First-principles data

## bare Mo(110), surface Mo atom (bonded to 10 Mo, and to N and C of the adsorbate; 0.1 Å above the adsorbate-free surface's top heavy atom) beside the adsorbed product of the step NMe2* → MeN=CH2* + H* (earlier: NMe2 is adsorbed alone), coverage 0.89 per nm²
r²SCAN on r²SCAN+rVV10 geometries results
remark: the product may have lower forms
Bader charge of Mo (ground state): 0.31 e
Bader charge of Mo (with the core hole, counting its charge): -0.14 e

## Mo(110)/a-Al₂O₃/Mo(110), Mo atom (bonded to 3 Al at 2.63 to 3.09 Å and 10 Mo at 2.68 to 3.23 Å; in the electrode's outer plane) in a stack
r2SCAN results
remark: one small model of the interface; the stack has a lower, rebuilt form
Bader charge of Mo (ground state): -0.59 e

## dimerized Si(100) (2×1) with a monolayer of Cl, one on each dimer atom, Mo atom (in Cl2MoO2; bonded to 2 O and 2 Cl, and to Cl of the surface) of reacted MoO2Cl2 (turned into Cl3MoO2 (with Cl from the slab, on Si)), coverage 0.85 per nm²
r²SCAN on r²SCAN+rVV10 geometries results
remark: other products may be lower
Bader charge of Mo (ground state): 2.44 e

## interstitial Mo in OH-containing a-SiO₂ at one OH group per six Si, charge +1, mean over cells' lowest sites
r2SCAN results
remark: the glass is a bond-switching model
Bader charge of Mo: 1.76 e
net spin moment: 3 μB